Within r2SCAN, an O atom (neighbours Ga at 1.93 Å (which has 4 O), Ga at 1.98 Å (5 O), Zn at 2.06 Å (4 O), In at 2.33 Å (6 O); 2.44 Å from the defect) at an O vacancy (charge 0; the missing O was bonded to 1 In, 1 Ga and 2 Zn; nearest metals Zn at 1.4 Å, Zn at 1.7 Å, In at 2.3 Å, Ga at 2.7 Å and Ga at 3.1 Å) in amorphous phase of InGaZnO₄ (3 K/ps quench) (remark: not checked against measurements; a learned potential made the glass; includes a lasting rearrangement of the glass; with the core hole its sign may differ) is found to have an initial-state O 1s binding-energy shift (relative to its element's mean in the defect-free film) of 0.86 eV and an initial-state O 1s binding-energy shift (relative to the same atom without the defect) of 0.73 eV.

outward diffusion of H at the Mo(110) surface (1.8 H atoms/nm², from its most stable site 2.15 to 4.3 Å deep to that up to 2.15 Å deep, no tunneling) was studied in rev-vdW-DF2 + harmonic transition-state theory, where its log10 of the rate constant in s⁻¹ (200 °C) equals 9.6, its log10 of the rate constant in s⁻¹ (300 °C) equals 10.3 and its log10 of the rate constant in s⁻¹ (400 °C) equals 10.7.

the thermal ALD recipe for CoSi with CoCl₂(TMEDA) first, Si₂Cl₆ second and H₂ third on (100)-oriented, Co/Si-terminated CoSi (doses: 10 Pa for 2 s then 100 Pa for 10 s then 100 Pa for 10 s, with 5 s purges, tmeda: tetramethylethylenediamine) was studied in a mean-field microkinetic model on rev-vdW-DF2 (worse than guessing on published processes) (remark: this model missed its lab check; growth from the precursor alone may be false; the precursor already loosens a ligand as it lands; the model has no sink for the precursor's carbon, so any that stays limits growth; some by-products' volatility is assumed; no growth of CoSi; that may be false, as this functional puts deposition too far uphill), where its net Co growth per cycle (100 °C) equals 0.00 atoms/nm² and its net Si growth per cycle (100 °C) equals 0.00 atoms/nm².

Within r2SCAN+rVV10 on rescaled PBEsol geometries, the step running along the [11̄0] direction on the (110) facet of Ag (elemental silver) (space group #225) (obtained from the unreconstructed stepped (7 7 1̄) surface with single-layer steps and 14.2 Å terraces) (remark: this method missed its lab check; not converged with the slab's thickness or the k-mesh) is found to have a step formation energy per period of 1 meV and a step formation energy per length of 0.3 meV/Å.

Within transition-state theory on HSE06-D3(BJ)//r2SCAN+rVV10, the reaction Ru(PhEt)(Et-chd) → Ru(PhEt)* + Et-chd (with further changes of bonds; Ru(PhEt)(Et-chd) = (1-ethyl-1,4-cyclohexadiene)(ethylbenzene)ruthenium) on amorphous SiO2 with 4.1 OH per nm² (1.45 nm² cell, gas at 10 Pa) (remark: r2SCAN+rVV10 missed its lab check on sticking probabilities; a higher saddle may lie on the way; a lower path may exist; one patch of a glass that a learned potential made; other bonds change too; the adsorbed and transition states count from slightly different forms of the surface; the adsorbed product is no minimum; the products lie above the transition state; the slab has a lower form) is found to have a log10 of the net rate per site in s⁻¹, ignoring competing reactions (150 °C) of -6.4, a log10 of the net rate per site in s⁻¹, ignoring competing reactions (250 °C) of -5.4, a log10 of the net rate per site in s⁻¹, ignoring competing reactions (350 °C) of -4.9 and a log10 of the net rate per site in s⁻¹, ignoring competing reactions (450 °C) of -4.5.

the 180° DW on (101̄0) in wurtzite-type Al₀.₆₆₇Y₀.₃₃₃N (IDB* zigzag wall, one random alloy configuration, 216-site supercell) was studied in r2SCAN+rVV10, where its lattice constant a (of a single domain) equals 3.351 Å and its lattice constant c (of a single domain) equals 5.145 Å.

Within r2SCAN+rVV10//rev-vdW-DF2, the HCHO adsorbate on the Al/Co-terminated CoAl(110) facet (remark: the same calculation in rev-vdW-DF2 missed its lab check on binding energies; the slab's lower magnetic state isn't used) is found to have a harmonic free energy of adsorption at 10 Pa (200 °C) of -0.81 eV, a harmonic free energy of adsorption at 10 Pa (300 °C) of -0.54 eV and a harmonic free energy of adsorption at 10 Pa (400 °C) of -0.27 eV.

an isolated pair of neutral Si and S atoms (lowest electronic state found) was studied in scalar-relativistic r2SCAN, where its highest occupied orbital energy (0.125 Å apart) equals -4.82 eV, its highest occupied orbital energy (0.15 Å apart) equals -5.37 eV, its highest occupied orbital energy (0.2 Å apart) equals -6.14 eV, its highest occupied orbital energy (0.25 Å apart) equals -6.34 eV, its highest occupied orbital energy (0.3 Å apart) equals -6.66 eV and its highest occupied orbital energy (0.35 Å apart) equals -7.08 eV.